Simulation summary

formula	symmetry	case	theory	remark	result	expt.
V3KGe2O9	P63/mmc, hexagonal	-	PBE+U	-	formation energy -2.38 eV atom⁻¹	-
AlGa3P4	P3m1, trigonal	-1% uniaxial strain along [0001]	PBEsol	-	average volume per atom 20.0 Å³ per atom	-
NbLiO3	C2/m, monoclinic	+1% uniaxial strain along [010]	PBE0@PBE	-	theoretical min. direct gap 6.443 eV	unstrained NbLiO3 (R3c): smallest direct gap = 3.8 eV (single crystal, optical absorption)
ZnAu3	R-3m, rhombohedral	-	LDA	-	near-Fermi-level density of states (DOS, window half-width ≈ 0.2 eV) 0.286 states/eV per atom; Fermi velocity averaged over the Fermi surface 10.36 10⁵ m/s	-
SnGeBi4Te8	-	2D sheet, +1.2% biaxial strain in its plane	PBE	-	ionisation energy 5.05 eV	-
FePb2TeO6	Fm-3m, cubic	-	r²SCAN+rVV10	doubtful	near-Fermi-level density of states (DOS, window half-width ≈ 0.2 eV) 0.062 states/eV per atom; spin polarisation near the Fermi level -51.39 %	-
Pb3S2Se	P31m, trigonal	-	PBEsol	-	theoretical min. direct gap 1.130 eV	-
Al2SeS	Cm, monoclinic	-	PBE+D3(BJ)	-	D_calc 2.978 g/cm^3; nearest-neighbor distance averaged over all atoms 2.361 Å; length of lattice vector a 16.16 Å; unit-cell parameter b 3.644 Å; c-axis lattice parameter 11.69 Å; lattice angle β of the conventional cell 126.7 degrees	-